Calculated properties

r2SCAN+rVV10 on rev-vdW-DF2 geometries predicts that an ordered monolayer of the phosphonic acid C11H26NO3P (R-PO(OH)2 → RPO3H* + ½ H2, R = 11-aminoundecyl) on bare TiN(100) (3.74 molecules per nm², 1 per cell) (remark: not checked against measurements) has a reaction energy per molecule (from the uncoated surface and the gas, negative if favourable) of -4.37 eV and a work function of the uncoated surface of 2.80 eV. hybrid DFT (HSE06) gives F on O's site next to Hf on La's site in hexagonal La2O3 (P-3m1) (in its lowest form at each charge) (remark: the supercell may bias an open shell's anisotropy; not checked against measurements) a change in formation energy at a hydrostatic volume change of -1.5% (charge -1, Fermi level at the valence band top) of 19 meV, a change in formation energy at a hydrostatic volume change of +1.5% (charge -1, Fermi level at the valence band top) of -43 meV, a change in formation energy at +2% biaxial strain in the (001) plane (charge -1, Fermi level at the valence band top) of -276 meV, a change in formation energy at -1% strain under uniaxial stress along [100] in the most favourable orientation (charge -1, Fermi level at the valence band top) of -67 meV and a change in formation energy at +1% strain under uniaxial stress along [100] in the most favourable orientation (charge -1, Fermi level at the valence band top) of -94 meV. PBEsol on HSE06 geometries predicts that the scandium–titanium complex (Sc_Si–Ti_Si) in 4H-silicon carbide (4H polytype, charge 0, spin 1/2, on the quasi-cubic site of Si and the quasi-cubic site of Si, about C1 symmetry, nucleus: C with 3 Si at 1.86 to 1.88 Å and 1 Sc at 2.17 Å, with the most spin) has an isotropic ¹³C hyperfine coupling a of 32.5 MHz, an axial ¹³C hyperfine coupling b (A∥ = a + 2b) of 31.6 MHz and a net spin on the atom (in its Voronoi cell) of 0.337 electrons. DFT (r2SCAN) predicts that an O atom (bonded to 1 Ga and 2 Zn; 2.60 Å from the defect) at interstitial H (charge -1; as a hydroxyl; nearest metals Zn at 2.4 Å, Zn at 2.5 Å, Ga at 2.6 Å, Ga at 2.7 Å and Zn at 2.7 Å) in amorphous GaZnO_x (Ga/Zn = 1/1) (remark: such values missed their lab check; a learned potential made the glass; metals trap two of the electrons; includes a lasting rearrangement of the glass; the sign means little, as η is near 1) has a quadrupole coupling C_Q of ¹⁷O of -4.19 MHz and a field-gradient asymmetry η of 0.92. HISS predicts that a Ge vacancy near the interface of SiO2 on Si0.75Ge0.25(001) strained to Si (2.1 Å into the Si0.75Ge0.25 from interface 1, at a site bonded to 1 Ge + 3 Si) (remark: one site in one model; the defect moves or rebonds away from this site; includes a wider rearrangement of the stack; its rebonding leaves an atom further out short of a bond; not converged with the cell's size; the same calculation in HSE06 missed its lab check) has an effective correlation energy U (charge +1) of 0.39 eV. PBEsol on HSE06 geometries gives the lithium–silicon complex (Li_Ga–Si_Ga) in monoclinic gallium(III) oxide (charge 0, spin 1/2, on the Ga site with 4 O at a mean 1.84 Å and the Ga site with 4 O at a mean 1.84 Å, about C1 symmetry, nucleus: Ga with 4 O at 1.83 to 1.87 Å, 3.34 Å from the atom with the most spin) a quadrupole coupling eQVzz/h of ⁶⁹Ga of 16.0 MHz and a net spin on the atom (in its Voronoi cell) of -0.001 electrons. harmonic transition-state theory on RPBE//rev-vdW-DF2 gives the reaction CH3C(CH3)NCH* → CH3C(CH3)N* + CH* on Al-terminated NiAl(100) (remark: a structure isn't fully relaxed) a log10 of the forward rate constant in s⁻¹ (200 °C) of 4.1, a log10 of the forward rate constant in s⁻¹ (300 °C) of 5.9, a log10 of the forward rate constant in s⁻¹ (400 °C) of 7.1 and a log10 of the backward rate constant in s⁻¹ (300 °C, per site at unit coverages) of -5.5. r2SCAN-D4//ωB97X-D3(BJ) predicts that the gas-phase abstraction Al(CH3CH(CH3)O)(CH3)2 + Br → Al(CH3CH(CH3)O)(CH2)(CH3) + HBr (remark: the same calculation in ωB97M-V missed its lab check on activation energies; the saddle lies below the separated products) has an activation enthalpy at 298 K (from separated reactants, doublet path) of 9.7 kJ/mol.